Simulation summary

formula; space group; case; method; remark; result
rhombohedral perovskite AlLaO₃; -; substitutional tantalum impurity at the aluminum site; HSE; -; emission width at 300 K (hole capture at charge +1) 0.72 eV
Si₃H₈* → SiH₃SiH₂SiH₂* + H* on Br-precovered, Si-terminated tetragonal WSi₂(112) (6.4 Br/nm²); -; 1.24 nm² of surface per periodic cell; harmonic transition-state theory on optB88-vdW//rev-vdW-DF2; "the same calculation in rev-vdW-DF2 missed its lab check on clean surfaces' barriers; the layer has a lower arrangement that the search missed; the surface itself rearranges; the layer rearranges into a higher form than its reference, and a lower one may exist; the saddle is mainly another motion than the bond's breaking"; log10 of the reaction probability per collision from the gas (300 °C, if the layer doesn't block it) -12.2
F/WC(0001) (W-terminated, clean), single adatom; -; -; r2SCAN+rVV10; not checked against measurements; adsorption energy from the free atom (negative if bound) -5.281 eV
C₂H₅ on Rh(111) in the presence of preadsorbed Cp (1.9 × 10¹⁴ cm⁻²); -; 1.57 nm² of surface per periodic cell; optB88-vdW//rev-vdW-DF2; "the same calculation in rev-vdW-DF2 missed its lab check on clean surfaces; the clean surface's cell may differ in width"; change in adsorption energy from the clean surface (positive if weaker) -0.01 eV
β-Ga2O3; C2/m; F on O's site next to Ti on Ga's site, charge +1, spin 1/2, on the O site with 3 Ga at a mean 1.91 Å and the Ga site with 6 O at a mean 2.00 Å, about C1 symmetry, nucleus: Ga with 4 O at 1.83 to 1.86 Å, 3.34 Å from the atom with the most spin; PBEsol on HSE06 geometries; -; net spin on the atom (in its Voronoi cell) 0.002 electrons
zinc-blende AsGa; -; vacancy–tellurium complex (V_{As}–Te_{As}), total spin moment of 0 μB in the +2 charge state and 1 μB in the +1 charge state; HSE06 + one-dimensional multiphonon theory; "one charge is never the lowest (negative U); one vibration describes it poorly; such values missed their lab check badly, and real capture can be far faster"; "direct multiphonon capture cross-section at 300 K (hole capture at charge +1) 1.2e-15 cm²; direct multiphonon capture cross-section at 150 K (hole capture at charge +1) 2.6e-16 cm²; direct multiphonon capture cross-section at 450 K (hole capture at charge +1) 2e-15 cm²; direct multiphonon capture coefficient at 300 K (hole capture at charge +1) 1.8e-08 cm³/s; activation energy of the capture cross-section near 300 K (hole capture at charge +1) 0.04 eV"
amorphous In-Ga-Zn-O (In:Ga:Zn = 5:1:6); -; "H that isn't a hydroxyl's at an O vacancy holding one H (charge 0; with one electron trapped on metals)"; LAK on r2SCAN geometries; "not checked against measurements; a learned potential made the glass; such forms are almost never the stable ones; most sites may ionize in a larger cell; some sites aren't minima in HSE06; some sites have a separate and much higher structure than the next lower charge's"; "isotropic ¹H hyperfine coupling (mean over 14 sites) 74 MHz; isotropic ¹H hyperfine coupling (lowest of 14 sites) 8.0 MHz; isotropic ¹H hyperfine coupling (highest of 14 sites) 297 MHz; scatter (1σ) of the isotropic ¹H hyperfine coupling (over 14 sites) 74 MHz; isotropic ¹H hyperfine coupling (mean over the 3 sites where it's bonded to 1 In and 1 Zn) 60 MHz; isotropic ¹H hyperfine coupling (mean over the 3 sites where it's bonded to 2 Zn) 58 MHz"
amorphous In-Ga-Zn-O (In:Ga:Zn = 2:1:3); -; O atom (neighbours Ga at 1.88 Å (which has 4 O), Zn at 2.00 Å (4 O), In at 2.14 Å (5 O), In at 2.38 Å (6 O)), quenched structure 7, no defects; LAK ΔSCF on r2SCAN geometries; "not checked against measurements; a learned potential made the glass"; core-level O 1s binding-energy shift (relative to its element's mean in the defect-free film) 0.31 eV
Cu(110) (clean surface); -; ordered monolayer of the phosphonic acid C6H7O3P (R-PO(OH)2 → RPO3H* + ½ H2, R = phenyl); BEEF-vdW on rev-vdW-DF2 geometries; "not checked against measurements; a thicker slab binds a little more weakly; a small difference, which magnifies errors; at one density or more, a proton has passed between the heads, so the equation gives their average form"; reaction energy per added molecule (on going from 3.72 to 4.46 per nm², negative if favourable) -0.6 eV
beta-N₄Si₃; -; substitutional osmium impurity at the silicon site, charge -1, spin 1/2, about Cs symmetry, nucleus: N with 2 Si at 1.67 Å and 1 Os at 1.89 Å, 1.89 Å from the atom with the most spin; r2SCAN on HSE06 geometries; in a test radical the isotropic part was over 25% off the all-electron value; "isotropic ¹⁴N hyperfine coupling a 9.08 MHz; axial ¹⁴N hyperfine coupling b (A∥ = a + 2b) 3.31 MHz"
wurtzite AlN; No. 186; zirconium–titanium complex (Zr_{Al}–Ti_{Al}), charge -1, spin 1/2, about Cs symmetry, nucleus: Zr with 5 N at 2.09 to 2.59 Å, part of the defect and with the most spin; r2SCAN on HSE06 geometries; "hardly checked against measurements for such a metal; the ground state is unsure; much of the isotropic part may be the PAW potential's error; the isotropic part is numerically unsure by about 3 MHz; the orbital term is left out, and may be large; the isotropic part lacks core polarization; in a test radical the isotropic part was over 25% off the all-electron value"; isotropic ⁹¹Zr hyperfine coupling a 6.05 MHz
reactant complex (RC) for PtF₆ + HN(CH₃)₂ → Pt(N(CH₃)₂)F₅ + HF (protolysis, gas phase); -; spin multiplicity 3; PBE0-D3(BJ)//ωB97X-D3(BJ); "not checked against measurements; strong spin-orbit coupling is left out"; enthalpy at 298 K relative to the separated reactants -264.7 kJ/mol
NiSi2; Fm-3m; Cu migration by the vacancy mechanism, on Ni's site, paired with a vacancy of Ni; r²SCAN; -; "Bader charge of Cu (at the transition state) -0.60 e; magnetic moment of Cu (at the transition state) 0 μB; relaxation volume (at the transition state) 7.3 Å³; shortest Cu-Si distance (at the transition state) 2.31 Å"
bare Ta(110); -; "Si atom (bonded to N and 3 C; one of 2 alike) of intact adsorbed SiMe3(NHSiMe3), coverage 0.81 per nm²"; RPBE ΔSCF on r2SCAN+rVV10 geometries; its lab check passed, but had no case like this; core-level Si 2p3/2 binding energy (from the Fermi level, calibrated to one measured line) 101.37 eV
the Si adatom on Ni/Si-terminated δ-Ni2Si(101); -; ideal cut, lowest-energy termination; GGA-PBEsol; "the same calculation in r2SCAN missed its lab check on pure metals' adatoms; a lower path may exist"; "migration barrier (across [010]) 1.43 eV; activation energy of diffusion, formation plus migration (across [010], stoichiometric crystal at 300 °C) 1.61 eV"
amorphous In2O3; -; "O atom (bonded to 4 In; 3.85 Å from the defect) at an O vacancy (charge +2; the missing O was bonded to 3 In; nearest metals In at 2.3 Å, In at 2.4 Å, In at 3.3 Å, In at 3.4 Å and In at 4.0 Å)"; r²SCAN; "such values missed their lab check; a learned potential made the glass; includes a lasting rearrangement of the glass"; "quadrupole coupling C_Q of ¹⁷O -2.47 MHz; field-gradient asymmetry η 0.42"